Simulation summary

Compound & Symmetry & Method & Remark & Result \\
\hline
PtNiZnMgS4 & Pc & r2SCAN+rVV10 & - & formation energy per atom -0.73 eV per atom \\
Co4MnY & F-43m & DFT-r2SCAN & - & maximum local magnetic moment 3.95 μ_B; spontaneous magnetization 1.40 T; absolute value of the spin polarization at E_F 77 %; lowest energy among non-FM spin configurations, referenced to FM 99 meV per magnetic atom \\
K6MnGa3O8(OH)4F2 & P1 & DFT-r2SCAN & - & volume 14.7 Å^3/atom \\
TiY3O6 & P21/c & r2SCAN+U & - & density 5.30 g/cc; energy relative to competing phases 81 meV atom⁻¹ \\
TlSe-type InTlSe2 & - & r2SCAN+rVV10 & without LO-TO splitting & highest-frequency Γ mode without LO–TO splitting 235 cm⁻¹ \\
AlHfMg & Imma & DFT-r2SCAN & - & formation energy per atom -0.14 eV per atom \\
ArSe2 & P21 & r2SCAN+rVV10 & - & density 3.56 g/cc; energy relative to competing phases 7 meV atom⁻¹; atomisation energy per atom 1.83 eV per atom \\
TaAgSb2Te6 & P-1 & r2SCAN+rVV10 & - & volume 29.7 Å^3/atom \\
GaAuSiF6 & P21/c & DFT-r2SCAN & - & formation energy per atom -2.67 eV per atom \\
hexagonal ZrBaSe3 & - & r2SCAN+rVV10 & - & net spin moment 0.00 μB per atom \\
BaB2C2 & I4/mcm & a learned potential, on a structure that the potential relaxed and DFT didn't & - & mean atomic volume of the structure optimised with a machine-learned potential and not with DFT 13.09 Å^3/atom; MLIP formation energy (MLIP-relaxed structure, no DFT relaxation) -0.321 eV per atom; ML-potential decomposition energy (negative if stable, structure relaxed by the potential and not by DFT) 9 meV atom⁻¹ \\
Co2B2O3Se3 & P-1 & r2SCAN+rVV10 & - & density 4.80 g/cc; energy relative to competing phases 84 meV atom⁻¹; atomisation energy per atom 5.31 eV per atom; DOS at the Fermi level 0.23 per eV per atom \\